Calculated properties

The recoil ejection of AlF3 from the surface of (1-102)-oriented fluorinated α-Al2O3 with 8.2 terminal F per nm² and 8.2 bridging F per nm² (outward-normal kick to the whole AlF3 group incl. shared ligands, 3 Al-O and 4 F-Al bonds to the surface, Al 1.57 Å below the highest atom, 1.22 nm² cell, 0 K, one trajectory, 9.952 eV recoil) was studied in r2SCAN molecular dynamics (remark: may be off, as the trajectory didn't conserve energy well), where its AlF3 kinetic energy perpendicular to the surface at 159.21 fs equals 0.72 eV, its AlF3 kinetic energy perpendicular to the surface at 201.02 fs equals 0.53 eV and its AlF3 kinetic energy perpendicular to the surface at 248.85 fs equals 0.43 eV.